Formula	Symmetry	System	Method	Remark	Result
hexagonal Ni₂PdCo₃	P6̄m2, no. 187	-	r2SCAN meta-GGA	-	V/N 11.5 A^3/atom
monoclinic YBa₂B₂O₆Cl	P2₁/m, no. 11	strontium at the yttrium position, 1 in 4	DFT (PBEsol)	doubtful: the moment doesn't fit the electron count, so bands are partly filled on this k-mesh	calculated maximum bandgap in the neighbourhood of the Fermi energy 4.170 eV; calculated occupied-unoccupied gap 0.000 eV
Pb2RuBiO6	P21/c	(001) surface, 16.6 Å film	DFT (PBEsol)	not the ground state	N(E) within ~0.2 eV of E_F 0.309 states/eV per atom; spin polarisation of the electronic states near the Fermi level 12.03 %; largest local spin magnetic moment μ_spin 1.397 μ_B
tetragonal MoCs₂OCl₅	I4mm, no. 107	(100) slab, 3.6 Å film	r2SCAN meta-GGA	-	calculated band gap 1.70 eV
rhombohedral Ag₂NaSbBr₆	R3, no. 146	-	HISS	-	calculated maximum bandgap in the neighbourhood of the Fermi energy 3.795 eV; calculated occupied-unoccupied gap 3.795 eV
tetragonal Pd₅ScSi	P4/mmm, no. 123	neutral scandium-site vacancy, 28-atom cell, from the pure elements	DFT (PBEsol)	-	formation energy 5.43 eV
monoclinic iridium diphosphide (IrP₂)	P2₁/c, no. 14	-	DFT-LDA	-	median optical excitation energy 4.205 eV
trigonal In₂Rh₃Mg	P3̄m1, no. 164	(101̄0) slab, 7.7 Å film	MVS	-	N(E) within ~0.2 eV of E_F 0.408 states/eV per atom
Cd7S3Se2Te2	Imm2	As substituting for Te, 1 in 4	SevenNet-0 (machine-learned potential)	-	energy of substitution 1.05 eV
tetragonal ordered Ge₀.₅Si₀.₅O₂	P4̄2₁m, no. 113	neutral silicon-site vacancy, 24-atom cell	r2SCAN meta-GGA	-	net spin magnetic moment per cell 3.994 μ_B; largest local spin magnetic moment μ_spin 0.571 μ_B
cubic PdYBa₂O₆	Fm3̄m, no. 225	neutral barium self-interstitial, 40-atom cell, from the pure elements	vdW-DF-cx	doubtful: it includes the strain energy of another functional's geometry	formation energy 2.51 eV
fct PtCo	-	beryllium at the cobalt position, 1 in 16	HSE06 hybrid DFT	doubtful: the cells may be in different spin or electronic states, so their differences needn't come from the stated change	N(E) within ~0.4 eV of E_F 0.352 states/eV per atom; spin polarisation of the electronic states near the Fermi level -39.80 %; net spin magnetic moment per cell 37.61 μ_B
L12 Ni3Fe	Pm-3m	Cd substituting for Ni, 1 in 24	r2SCAN meta-GGA	-	N(E) within ~0.4 eV of E_F 0.643 states/eV per atom; spin polarisation of the electronic states near the Fermi level -58.80 %; largest local spin magnetic moment μ_spin 3.142 μ_B
cubic Pd₁₂W	Im3̄, no. 204	(001) slab, 3.7 Å film	r2SCAN+SOC	doubtful: it includes the strain energy of another functional's geometry	surface energy γ 1.87 J/m²
monoclinic Fe₂CrMn₅Mo₄	C2/m, no. 12	-	PET-OMat-S (machine-learned potential)	-	K_0 232 GPa
PdNi2AuIn6	Pm	-	PBEsol+DMFT	-	max. long-lived d moment (PM state) 0.041 μ_B; largest unscreened (instantaneous) d-shell local moment 0.952 μ_B; quasiparticle mass enhancement factor m*/m_b 1.129